Simulation summary

With PBEsol on HSE06 geometries, we obtain for the model's 2 O atoms bonded to two Ga and one In in the amorphous InGaZnO4 in a stack of amorphous Al2O3 on amorphous InGaZnO4 (remark: atoms' shifts narrowly missed their lab check; one small model of the interface) a mean initial-state O 1s binding energy shift relative to the average in the amorphous InGaZnO₄ interior of 0.51 eV, a lowest initial-state shift ΔEB of the O 1s level relative to its mean in the interior of the amorphous InGaZnO₄ of 0.48 eV and a max. initial-state O 1s BE shift (vs. mean BE inside the a-InGaZnO₄) of 0.55 eV.

With r2SCAN, we obtain for the 12 O atoms (those within 4 Å of the defect) at interstitial H (charge -1; as H on metal; nearest metals Zn at 1.7 Å, Zn at 1.9 Å, Zn at 2.1 Å, Ga at 2.7 Å and Zn at 2.7 Å) in low-density amorphous InGaZnO₄ (5.53 g/cm³) (remark: not checked against measurements; a learned potential made the glass; usually not the lowest form at this charge; without the cell's charged background, about 0.2 eV higher per unit of positive charge) a mean initial-state ΔEB(O 1s) relative to the same atoms with no defect of -0.23 eV.

Calculations on the 16 O atoms (those within 4 Å of the defect) at an O vacancy holding two H (charge 0; as two H on metals; the missing O was bonded to 2 In and 1 Zn; nearest metals Zn at 1.9 Å, In at 2.0 Å, In at 2.1 Å, In at 3.1 Å and In at 3.4 Å) in non-crystalline In-Zn oxide of metal composition In:Zn = 1:1 with r2SCAN (remark: not checked against measurements; a learned potential made the glass; includes a lasting rearrangement of the glass) yield a mean initial-state ΔEB(O 1s) relative to the same atoms with no defect of -0.01 eV.

Calculations on the 12 O atoms (those within 4 Å of the defect) at interstitial H (charge -1; as H on metal; nearest metals Ga at 1.6 Å, Ga at 2.4 Å, Zn at 2.5 Å, Zn at 3.0 Å and In at 3.5 Å) in amorphous In-Ga-Zn oxide (In:Ga:Zn = 2:2:1) with r2SCAN (remark: not checked against measurements; a learned potential made the glass; usually not the lowest form at this charge; includes a lasting rearrangement of the glass; without the cell's charged background, about 0.2 eV higher per unit of positive charge) yield a mean initial-state ΔEB(O 1s) relative to the same atoms with no defect of -0.18 eV.

Calculations on the 12 O atoms (those within 4 Å of the defect) at interstitial H (charge -1; as H on metal; nearest metals In at 1.9 Å, In at 2.0 Å, In at 2.2 Å, In at 3.2 Å and Zn at 3.3 Å) in amorphous In-Zn oxide (In:Zn = 5:1) with r2SCAN (remark: not checked against measurements; a learned potential made the glass; usually not the lowest form at this charge; without the cell's charged background, about 0.2 eV higher per unit of positive charge) yield a mean initial-state ΔEB(O 1s) relative to the same atoms with no defect of -0.24 eV.

Calculations on the model's 2 O atoms bonded to four Zr in the amorphous Hf0.5Zr0.5O2 in a stack of (001) silicon with Hf₀.₅Zr₀.₅O₂ over an interlayer of SiO₂ with PBEsol on HSE06 geometries (remark: atoms' shifts narrowly missed their lab check; one small model of the interface; includes this model's interface dipole) yield a mean O 1s binding energy shift in the initial-state approximation with respect to the average line position within the amorphous SiO₂ on top of the channel of 0.25 eV, a minimum initial-state ΔBE(O 1s) vs. the interior average of the amorphous SiO₂ on top of the channel of 0.02 eV and a maximum initial-state contribution to the O 1s chemical shift with respect to the interior average of the amorphous SiO₂ on the channel's upper surface of 0.47 eV.

With r2SCAN, we obtain for the 10 O atoms (those within 4 Å of the defect) at interstitial H (charge -1; as H on metal; nearest metals In at 1.7 Å, In at 3.1 Å, In at 3.3 Å, Ga at 3.6 Å and Zn at 3.7 Å) in amorphous In-Ga-Zn oxide (In:Ga:Zn = 3:1:2) (remark: not checked against measurements; a learned potential made the glass; usually not the lowest form at this charge; without the cell's charged background, about 0.2 eV higher per unit of positive charge) a mean initial-state ΔEB(O 1s) relative to the same atoms with no defect of -0.13 eV.

With PBEsol on r2SCAN geometries, we obtain for the model's 30 O atoms bonded to four Hf in the amorphous HfO2 in a stack of a-HfO₂ with Ru(0001) top and bottom electrodes (remark: atoms' shifts narrowly missed their lab check; one small model of the interface; the stack has a lower, rebuilt form; the shift's zero is unsure by a few tenths of an eV) an average initial-state O 1s chemical shift referenced to the mean peak position in amorphous HfO₂ between 3 and 5.5 Å from the metal of 0.19 eV, a lowest oxygen 1s core-level binding-energy shift (initial state) from the average over the amorphous HfO₂ region 3 to 5.5 Å from the metal of -0.53 eV and a highest initial-state O 1s chemical shift referenced to the mean peak position in amorphous HfO₂ between 3 and 5.5 Å from the metal of 0.56 eV.

With r2SCAN, we obtain for the 12 O atoms (those within 4 Å of the defect) at an O vacancy (charge 0; the missing O was bonded to 3 In; nearest metals In at 2.0 Å, In at 2.1 Å, In at 2.3 Å, In at 2.9 Å and Zn at 3.2 Å) in amorphous In-Ga-Zn oxide (In:Ga:Zn = 10:1:1) (remark: not checked against measurements; a learned potential made the glass; it may ionize in a larger cell) a mean initial-state ΔEB(O 1s) relative to the same atoms with no defect of 0.06 eV.

With r2SCAN, we obtain for the 10 non-hydroxyl O atoms (those within 4 Å of the defect) at interstitial H (charge -1; as a hydroxyl; nearest metals Zn at 2.4 Å, Zn at 2.5 Å, Zn at 2.5 Å, Zn at 2.5 Å and Zn at 2.6 Å) in non-crystalline In-Zn oxide of metal composition In:Zn = 1:5 (remark: not checked against measurements; a learned potential made the glass; it may ionize in a larger cell; metals trap two of the electrons, and in HSE06 such forms are almost never as stable as charge +1; without the cell's charged background, about 0.2 eV higher per unit of positive charge) a mean initial-state ΔEB(O 1s) relative to the same atoms with no defect of -0.07 eV.

With r2SCAN, we obtain for the 15 O atoms (those within 4 Å of the defect) at an O vacancy holding two H (charge 0; as two H on metals; the missing O was bonded to 1 In, 1 Ga and 1 Zn; nearest metals Zn at 1.9 Å, Ga at 1.9 Å, In at 2.3 Å, Zn at 3.4 Å and Zn at 3.5 Å) in In-Ga-Zn oxide (amorphous, 5:1:6 metal atomic ratio) (remark: not checked against measurements; a learned potential made the glass) a mean initial-state ΔEB(O 1s) relative to the same atoms with no defect of -0.04 eV.

With r2SCAN, we obtain for the 11 O atoms (those within 4 Å of the defect) at interstitial H (charge -1; as H on metal; nearest metals Ga at 1.6 Å, Ga at 2.5 Å, Ga at 2.8 Å, Ga at 3.0 Å and Ga at 3.3 Å) in non-crystalline Ga-Zn oxide of metal composition Ga:Zn = 5:1 (remark: not checked against measurements; a learned potential made the glass; usually not the lowest form at this charge; without the cell's charged background, about 0.2 eV higher per unit of positive charge) a mean initial-state ΔEB(O 1s) relative to the same atoms with no defect of -0.15 eV.

With r2SCAN, we obtain for the 11 O atoms (those within 4 Å of the defect) at interstitial H (charge -1; as H on metal; nearest metals Ga at 1.6 Å, Zn at 1.8 Å, Ga at 3.0 Å, Ga at 3.3 Å and Zn at 3.4 Å) in In-Ga-Zn oxide (amorphous, 1:3:2 metal atomic ratio) (remark: not checked against measurements; a learned potential made the glass; usually not the lowest form at this charge; without the cell's charged background, about 0.2 eV higher per unit of positive charge) a mean initial-state ΔEB(O 1s) relative to the same atoms with no defect of -0.18 eV.

Calculations on the 11 O atoms (those within 4 Å of the defect) at an O vacancy holding one H (charge +1; as H on metal; the missing O was bonded to 2 In and 2 Ga; nearest metals Ga at 2.0 Å, In at 2.1 Å, Ga at 2.3 Å, In at 2.7 Å and Ga at 3.3 Å) in non-crystalline In-Ga oxide of metal composition In:Ga = 3:1 with r2SCAN (remark: not checked against measurements; a learned potential made the glass; without the cell's charged background, about 0.2 eV higher per unit of positive charge) yield a mean initial-state ΔEB(O 1s) relative to the same atoms with no defect of 0.15 eV.

Calculations on the 13 O atoms (those within 4 Å of the defect) at an O vacancy (charge 0; the missing O was bonded to 1 In and 3 Zn; nearest metals In at 1.7 Å, Zn at 1.8 Å, Zn at 1.9 Å, Zn at 2.3 Å and Zn at 3.4 Å) in non-crystalline In-Zn oxide of metal composition In:Zn = 1:3 with r2SCAN (remark: not checked against measurements; a learned potential made the glass) yield a mean initial-state ΔEB(O 1s) relative to the same atoms with no defect of 0.01 eV.

Calculations on the 10 non-hydroxyl O atoms (those within 4 Å of the defect) at interstitial H (charge +1; as a hydroxyl; nearest metals Zn at 2.4 Å, In at 2.6 Å, Zn at 2.6 Å, Ga at 2.7 Å and In at 2.8 Å) in In-Ga-Zn oxide (amorphous, 2:1:1 metal atomic ratio) with r2SCAN (remark: not checked against measurements; a learned potential made the glass; includes a lasting rearrangement of the glass; without the cell's charged background, about 0.2 eV higher per unit of positive charge) yield a mean initial-state ΔEB(O 1s) relative to the same atoms with no defect of -0.15 eV.

Calculations on the 19 O atoms (those within 4 Å of the defect) at an O vacancy holding two H (charge 0; as two H on metals; the missing O was bonded to 1 In and 2 Zn; nearest metals Zn at 2.2 Å, In at 2.2 Å, Zn at 2.4 Å, In at 2.9 Å and Zn at 3.2 Å) in In-Ga-Zn oxide (amorphous, 2:1:3 metal atomic ratio) with r2SCAN (remark: not checked against measurements; a learned potential made the glass) yield a mean initial-state ΔEB(O 1s) relative to the same atoms with no defect of 0.04 eV.

With r2SCAN, we obtain for the 12 O atoms (those within 4 Å of the defect) at an O vacancy (charge 0; the missing O was bonded to 3 Ga; nearest metals Ga at 1.4 Å, Ga at 1.5 Å, Ga at 2.3 Å, Ga at 2.7 Å and Ga at 3.4 Å) in non-crystalline In-Ga oxide of metal composition In:Ga = 1:5 (remark: not checked against measurements; a learned potential made the glass; includes a lasting rearrangement of the glass) a mean initial-state ΔEB(O 1s) relative to the same atoms with no defect of 0.12 eV.

With PBEsol on r2SCAN geometries, we obtain for the model's 2 O atoms bonded to two Si in the amorphous HfO2 in a stack of a-HfO₂/a-SiO₂ between TiN(001) electrodes with 1.7 extra O atoms per nm² (remark: atoms' shifts narrowly missed their lab check; one small model of the interface; the shift's zero is unsure by a few tenths of an eV) an average initial-state O 1s chemical shift referenced to the mean peak position in amorphous HfO₂ between 3 and 5.5 Å from the metal of 0.15 eV, a lowest oxygen 1s core-level binding-energy shift (initial state) from the average over the amorphous HfO₂ region 3 to 5.5 Å from the metal of -0.25 eV and a highest initial-state O 1s chemical shift referenced to the mean peak position in amorphous HfO₂ between 3 and 5.5 Å from the metal of 0.56 eV.

With r2SCAN, we obtain for the 11 non-hydroxyl O atoms (those within 4 Å of the defect) at interstitial H (charge -1; as a hydroxyl; nearest metals Ga at 2.6 Å, In at 2.6 Å, In at 2.6 Å, In at 2.7 Å and In at 3.2 Å) in non-crystalline In-Ga oxide of metal composition In:Ga = 1:1 (remark: not checked against measurements; a learned potential made the glass; it may ionize in a larger cell; metals trap two of the electrons, and in HSE06 such forms are almost never as stable as charge +1; without the cell's charged background, about 0.2 eV higher per unit of positive charge) a mean initial-state ΔEB(O 1s) relative to the same atoms with no defect of -0.14 eV.

With r2SCAN, we obtain for the 10 O atoms (those within 4 Å of the defect) at an O vacancy (charge 0; the missing O was bonded to 3 Ga; nearest metals Ga at 1.5 Å, Ga at 1.7 Å, Ga at 2.6 Å, Ga at 3.4 Å and Zn at 3.4 Å) in amorphous In-Ga-Zn oxide (In:Ga:Zn = 1:2:1) (remark: not checked against measurements; a learned potential made the glass) a mean initial-state ΔEB(O 1s) relative to the same atoms with no defect of -0.03 eV.

With r2SCAN, we obtain for the 14 O atoms (those within 4 Å of the defect) at an O vacancy holding one H (charge +1; as H on metal; the missing O was bonded to 1 In and 2 Ga; nearest metals Ga at 1.9 Å, Ga at 2.0 Å, In at 2.3 Å, In at 3.3 Å and Ga at 3.5 Å) in non-crystalline In-Ga oxide of metal composition In:Ga = 1:2 (remark: not checked against measurements; a learned potential made the glass; without the cell's charged background, about 0.2 eV higher per unit of positive charge) a mean initial-state ΔEB(O 1s) relative to the same atoms with no defect of 0.16 eV.

Calculations on the 9 non-hydroxyl O atoms (those within 4 Å of the defect) at interstitial H (charge -1; as a hydroxyl; nearest metals In at 2.5 Å, Zn at 2.7 Å, In at 2.7 Å, In at 2.8 Å and In at 3.1 Å) in In-Ga-Zn oxide (amorphous, 3:1:1 metal atomic ratio) with r2SCAN (remark: not checked against measurements; a learned potential made the glass; it may ionize in a larger cell; metals trap two of the electrons, and in HSE06 such forms are almost never as stable as charge +1; includes a lasting rearrangement of the glass; without the cell's charged background, about 0.2 eV higher per unit of positive charge) yield a mean initial-state ΔEB(O 1s) relative to the same atoms with no defect of -0.07 eV.

Calculations on the 12 non-hydroxyl O atoms (those within 4 Å of the defect) at interstitial H (charge +1; as a hydroxyl; nearest metals Zn at 2.4 Å, In at 2.4 Å, In at 2.7 Å, In at 2.8 Å and In at 3.0 Å) in In-Ga-Zn oxide (amorphous, 4:2:3 metal atomic ratio) with r2SCAN (remark: not checked against measurements; a learned potential made the glass; without the cell's charged background, about 0.2 eV higher per unit of positive charge) yield a mean initial-state ΔEB(O 1s) relative to the same atoms with no defect of 0.15 eV.

With r2SCAN, we obtain for the 11 non-hydroxyl O atoms (those within 4 Å of the defect) at interstitial H (charge -1; as a hydroxyl; nearest metals Zn at 2.5 Å, Ga at 2.5 Å, In at 2.6 Å, Zn at 2.6 Å and Zn at 2.9 Å) in In-Ga-Zn oxide (amorphous, 1:3:6 metal atomic ratio) (remark: not checked against measurements; a learned potential made the glass; metals trap two of the electrons, and in HSE06 such forms are almost never as stable as charge +1; includes a lasting rearrangement of the glass; without the cell's charged background, about 0.2 eV higher per unit of positive charge) a mean initial-state ΔEB(O 1s) relative to the same atoms with no defect of -0.15 eV.

Calculations on the 12 O atoms (those within 4 Å of the defect) at an O vacancy (charge 0; the missing O was bonded to 1 In, 1 Ga and 2 Zn; nearest metals Zn at 1.6 Å, Ga at 1.8 Å, Zn at 1.8 Å, In at 2.9 Å and Zn at 3.4 Å) in In-Ga-Zn oxide (amorphous, 2:1:2 metal atomic ratio) with r2SCAN (remark: not checked against measurements; a learned potential made the glass) yield a mean initial-state ΔEB(O 1s) relative to the same atoms with no defect of -0.08 eV.

Calculations on the model's 2 O atoms bonded to two Ga and two Zn in the amorphous InGaZnO4 in a stack of all-amorphous SiO₂-on-InGaZnO₄ stack with PBEsol on HSE06 geometries (remark: atoms' shifts narrowly missed their lab check; one small model of the interface) yield a mean initial-state O 1s binding energy shift relative to the average in the amorphous InGaZnO₄ interior of -0.05 eV, a lowest initial-state shift ΔEB of the O 1s level relative to its mean in the interior of the amorphous InGaZnO₄ of -0.16 eV and a max. initial-state O 1s BE shift (vs. mean BE inside the a-InGaZnO₄) of 0.07 eV.

With r2SCAN, we obtain for the 11 non-hydroxyl O atoms (those within 4 Å of the defect) at interstitial H (charge +1; as a hydroxyl; nearest metals Ga at 2.4 Å, In at 2.7 Å, Ga at 2.8 Å, Ga at 3.0 Å and In at 3.2 Å) in non-crystalline In-Ga oxide of metal composition In:Ga = 2:1 (remark: not checked against measurements; a learned potential made the glass; without the cell's charged background, about 0.2 eV higher per unit of positive charge) a mean initial-state ΔEB(O 1s) relative to the same atoms with no defect of 0.08 eV.

Calculations on the 12 O atoms (those within 4 Å of the defect) at interstitial H (charge -1; as H on metal; nearest metals Zn at 1.7 Å, Zn at 1.7 Å, Zn at 2.8 Å, Ga at 2.8 Å and Zn at 3.1 Å) in amorphous Ga-Zn oxide (Ga:Zn = 1:2) with r2SCAN (remark: not checked against measurements; a learned potential made the glass; usually not the lowest form at this charge; without the cell's charged background, about 0.2 eV higher per unit of positive charge) yield a mean initial-state ΔEB(O 1s) relative to the same atoms with no defect of -0.12 eV.

With r2SCAN, we obtain for the 12 non-hydroxyl O atoms (those within 4 Å of the defect) at interstitial H (charge +1; as a hydroxyl; nearest metals Ga at 2.4 Å, Zn at 2.5 Å, Ga at 3.2 Å, In at 3.3 Å and In at 3.6 Å) in In-Ga-Zn oxide (amorphous, 1:1:2 metal atomic ratio) (remark: not checked against measurements; a learned potential made the glass; without the cell's charged background, about 0.2 eV higher per unit of positive charge) a mean initial-state ΔEB(O 1s) relative to the same atoms with no defect of 0.09 eV.

With PBEsol on HSE06 geometries, we obtain for the model's 2 O atoms bonded to two Al, one In and one Zn in the amorphous Al2O3 in a stack of amorphous Al2O3 on amorphous In3GaZn2O8 (remark: atoms' shifts narrowly missed their lab check; one small model of the interface; includes this model's interface dipole) a mean initial-state O 1s binding energy shift relative to the average in the amorphous In₃GaZn₂O₈ interior of 0.26 eV, a lowest initial-state shift ΔEB of the O 1s level relative to its mean in the interior of the amorphous In₃GaZn₂O₈ of 0.16 eV and a max. initial-state O 1s BE shift (vs. mean BE inside the a-In₃GaZn₂O₈) of 0.36 eV.

Calculations on the 14 O atoms (those within 4 Å of the defect) at interstitial H (charge -1; as H on metal; nearest metals Ga at 1.6 Å, Ga at 2.1 Å, Ga at 2.8 Å, Ga at 2.8 Å and Ga at 3.5 Å) in Ga₂O₃ in the amorphous phase with r2SCAN (remark: not checked against measurements; a learned potential made the glass; usually not the lowest form at this charge; without the cell's charged background, about 0.2 eV higher per unit of positive charge) yield a mean initial-state ΔEB(O 1s) relative to the same atoms with no defect of -0.17 eV.